(10-11)-oriented Ag₄In surface (space group R-3m), 10.3 Å thin film by PET-OMat-S (machine-learned potential) => surface formation energy 0.54 J/m^2
Ni4CoAu2In3 (space group Pm) by DFT-PBEsol => electronic DOS in a window of about ±0.4 eV centered on the Fermi energy 0.875 states/eV per atom, spin polarisation near the Fermi level -34.77 %, highest spin magnetic moment among all atomic sites 1.655 μ_B, ΔH_mix relative to Ni₄Au₃In₃ (P2/m) and Ni₄Co₃In₃ (P2/m) 20.24 meV/atom
NbNiSi (space group Pnma) by DFT-r2SCAN => bulk elastic modulus 221 GPa
In4Ga3P6As (space group R3m), Si substituting for P (site 1 of 6), 1 in 18 by DFT-PBEsol (remark: doubtful: it relaxed to a cell whose proportions differ from the given one's by over 8%) => substitutional energy 1.26 eV